| compound | case | method | remark | dissociation energy at 0 K [eV] |
|---|---|---|---|---|
| RhCl2⁻ + OH dissociation channel of gas-phase RhCl2(OH)⁻ | - | ωB97M-V//ωB97X-D3(BJ) | not checked against measurements | 2.43 |
| gas-phase dissociation Nb(NtBu)Br2⁺ → NbBr2 + NtBu⁺ (rearranged) | - | ωB97M-V//ωB97X-D3(BJ) | not checked against measurements | 3.71 |
| the gas-phase dissociation CF3COOH⁺ → CF3⁺ + HOCO | parent molecule: trifluoroacetic acid | ωB97M-V//ωB97X-D3(BJ) | not checked against measurements | 1.45 |
| gas-phase dissociation SiMe2(OEt)⁻ → SiMe2 + OEt⁻ | - | ωB97M-V//ωB97X-D3(BJ) | not checked against measurements | 3.07 |
| reaction SbCl2(NCO)⁺(g) → SbCl2(g) + NCO⁺(g) | - | ωB97M-V//ωB97X-D3(BJ) | not checked against measurements | 4.75 |
| H loss from CH4⁺ to give CH3⁺ in the gas phase | - | ωB97M-V//ωB97X-D3(BJ) | not checked against measurements | 1.72 |
| gas-phase reaction ReO3H⁻ → ReO3 + H⁻ | - | ωB97M-V//ωB97X-D3(BJ) | not checked against measurements | 4.49 |
| gas-phase dissociation ReO3Me⁻ → ReO2Me + O⁻ | - | ωB97M-V//ωB97X-D3(BJ) | not checked against measurements | 6.34 |